Calculated properties

Compound & Space group & System & Method & Remark & Result \\
\hline
GaSb & F-43m & Te on Sb's site at the Sb core of the 90° Shockley partial, Burgers vector 1/6⟨112⟩, line along ⟨110⟩, glide plane (111), core structure: glide set, with the double-period reconstruction, one defect per 17.3 Å of line & r2SCAN & this method missed its lab check in Si; includes the potential of a charged line, which depends on the cell & defect–dislocation interaction energy, attraction counted as positive, Fermi energy 0.07 eV above the valence band edge 0.35 eV; defect–dislocation interaction energy, attraction counted as positive, Fermi energy 0.35 eV above the valence band edge 1.14 eV \\
Mn on the Al site at the coincidence interface between IrAl(110) and Ta-terminated TaN(0001) in the WC structure & - & one solute per 1.14 nm² of interface, lattice-matched at 9:16 surface cells with a 5.9° twist, mismatch strain of -0.4% and -4.2% taken up by TaN & RPBE & the same calculation in r2SCAN missed its lab check; an idealized interface, with no sites tried inside the TaN; the conductor would break within itself first & solute-induced change in the work of separation per solute atom in the Rice-Wang model, solute on the IrAl side after fracture (negative = embrittling) 0.39 eV \\
bixbyite In$_{2}$O$_{3}$ & - & Zn–Hf defect pair (Zn$_{\mathrm{In}}$–Hf$_{\mathrm{In}}$), charge +1, spin 1/2, on the In site with 6 O at a mean 2.19 Å and the In site with 6 O at a mean 2.19 Å, about C1 symmetry, nucleus: In with 6 O at 2.12 to 2.26 Å, 2.26 Å from the atom with the most spin & r²SCAN on HSE06 geometries & a lower, rearranged state exists; the isotropic part lacks core polarization & indium-115 isotropic HFC constant -74.4 MHz; axial hyperfine parameter b for indium-115 (with A∥ = a + 2b) -0.56 MHz \\
4H-SiC & P63mc & vanadium (V, which isn't a vacancy) on Si's site next to a vacancy of C, on the hexagonal site of C and the hexagonal site of Si, net spin 1 μB at charge +2 and 2 μB at charge +1, in a metastable form at charge +2 & r2SCAN & one charge would lose its carrier to a band & ΔQ (+2/+1) 0.99 amu^½ Å; largest atom displacement on changing charge state, +2/+1 0.10 Å \\
outward diffusion of F at the Si-terminated IrSi(011) surface & - & axes b < a < c, 1.3 F atoms/nm², from its most stable site 2.15 to 4.3 Å deep to that up to 2.15 Å deep & rev-vdW-DF2 + harmonic transition-state theory & not checked against measurements; a whole plane shifted sideways, so it may depend on the slab's size & decadic logarithm of the 200 °C rate coefficient in s⁻¹ 8.3; decadic logarithm of the 300 °C rate coefficient in s⁻¹ 9.1; decadic logarithm of the 400 °C rate coefficient in s⁻¹ 9.7 \\
zinc-blende InP & - & Tc at the In position (Tc$_{\mathrm{In}}$), total spin moment of 2 μB in the +2 charge state and 1 μB in the +1 charge state & HISS & this method missed its lab check & (2+/+) thermodynamic transition level above the valence band edge 0.06 eV; (2+/+) thermodynamic transition level below the conduction band edge 1.67 eV \\
Ge-I & - & S–C defect pair (S$_{\mathrm{Ge}}$–C$_{\mathrm{Ge}}$), at the measured lattice, charge 0, C3v symmetry, atom: the defect's S, with 3 Ge as neighbours & r2SCAN & - & highest local vibrational mode (LVM) frequency with only this atom allowed to move 244 cm^-1; Einstein wavenumber along the intermediate principal axis (all other atoms fixed) 244 cm^-1; lowest vibrational wavenumber from the single-atom partial Hessian (all other atoms frozen) 188 cm^-1 \\
hydroxylated hexagonal La2O3(0001), with 10.0 OH per nm² & - & band of the symmetric La-O stretch of OH bonded to Hf and two La (mixed with the antisymmetric La-O stretch of O bonded to Hf and three La; skeletal bend at Hf bonded to two Cl and four O; one mode per cell) at the reacting site after the step O-HfCl3* + H2O → O-HfCl2(OH)* + HCl (earlier: HfCl4 binds at O-H and loses Cl as HCl), 1.2 nm² cell & r²SCAN+rVV10 & not checked against measurements; one of several forms of this termination; the product may have lower forms; less sure, as it couples to atoms that were held & infrared intensity per cell for polarization perpendicular to the surface 15 km/mol \\
MnCl2(10-14) & - & reaction Mn(OCH3)* + Cl* → Mn vacancy + MnCl(OCH3)(g) at a top Mn atom (originally bonded to 5 Cl), 1.58 nm² cell & rev-vdW-DF2//r²SCAN+rVV10 & not checked against measurements & energy to desorb the etch product 2.59 eV \\
hexagonal NbSi$_{2}$ & P6$_{2}$22 & Sb diffusion by exchange with a vacancy, Si-substitutional, in a pair with V_Si, rich limits at Δμ$_{i}$ = 0 or zero vacancy formation energy, whichever is reached first, without other compounds & PBEsol on r²SCAN geometries & the same calculation in r2SCAN missed its lab check; diffusion in real samples may be far faster & diffusion activation energy at the equilibrium vacancy concentration under Nb-rich conditions 2.34 eV; diffusion activation energy at the equilibrium vacancy concentration under Si-rich conditions 3.33 eV \\
gas-phase dissociative electron attachment e⁻ + ScCl2(OiPr) → ScCl2⁻ + OiPr & - & - & CCSD(T)//ωB97X-D3(BJ) & not checked against measurements; spin-contaminated & thermochemical threshold E$_{th}$(0 K) 3.87 eV \\
clean (100) surface of copper & - & intact adsorbed H2O, at a coverage of 0.99/nm² & r²SCAN on r²SCAN+rVV10 geometries & - & work function after adsorption 4.16 eV \\
the reaction Cu(iPr-amd)* → Cu(CH3CH(CH2)NC(CH3)NCH(CH3)CH3)* + H* on Al-terminated θ-CuAl2(001) precovered with 0.5 iPr-amd per nm² & - & 1.83 nm² cell, iPr-amd: N,N'-diisopropylacetamidinate & optB88-vdW//rev-vdW-DF2 & the same calculation in rev-vdW-DF2 missed its lab check on clean surfaces' barriers; the surface itself rearranges & activation energy from the adsorbed reactant 1.49 eV; TS energy vs. gas-phase reactant -2.96 eV; coverage-induced shift of the transition-state energy from its clean-surface value, both relative to the gas phase -0.03 eV \\
amorphous In-Ga-Zn-O (In:Ga:Zn = 3:2:1) & - & In atom (bonded to 5 O; to 6 O without the defect; 3.45 Å from the defect) at an O vacancy with one H 6.8 Å away (charge +1; as H on metal; the missing O was bonded to 2 In, 1 Ga and 1 Zn; the metals nearest to the vacant site are Zn at 1.9 Å, In at 1.9 Å, Ga at 2.3 Å, In at 2.5 Å and In at 3.4 Å) & r2SCAN & such values missed their lab check, which had only other elements; a learned potential made the glass; includes a lasting rearrangement of the glass & quadrupole coupling constant C_Q of ¹¹⁵In 134 MHz; quadrupolar asymmetry parameter η$_{Q}$ 0.78 \\
vitreous HfAl$_{2}$O$_{5}$ & - & one Kr atom, at one cell's bottleneck, in a ring of 4 Al, 2 Hf and 6 O atoms, centred 1.54 Å from the nearest atom of the undisturbed glass, closest contact Kr to O 2.54 Å & transition-state theory on r²SCAN+rVV10 & not checked against measurements; a learned potential made the glass; bonds of the glass change; a lower path may be missing; uncertain by an order of magnitude or more; a real film may be far more permeable & log10 P at 25 °C for that cell (dilute-gas permeability P in mol/(m·s·Pa)) -111.7; log10 P at 200 °C for that cell (dilute-gas permeability P in mol/(m·s·Pa)) -75.8; log10 P at 400 °C for that cell (dilute-gas permeability P in mol/(m·s·Pa)) -57.6 \\
Ge dangling bond with three Ge back-bonds in the near-interface region of Ge(001) covered by HfO$_{2}$ & - & 0.7 Å into the Ge from interface 2, the lower (001) face of Ge against HfO2, total charge -1, reaction: Ge-H + H in a bond of the channel → bare Ge + H2 & HISS + transition-state theory with a kT/h prefactor & one path at one site in one model; the bonds that change differ from those named; not checked against measurements & log10 k$_{f}$ (k$_{f}$ in s⁻¹, ZPE-corrected) at 125 °C 1.5; log10 k$_{f}$ (k$_{f}$ in s⁻¹, ZPE-corrected) at 400 °C 6.4; decadic logarithm of the ZPVE-corrected rate constant of the reverse reaction in s⁻¹ at 125 °C -8.4; decadic logarithm of the ZPVE-corrected rate constant of the reverse reaction in s⁻¹ at 400 °C 0.6 \\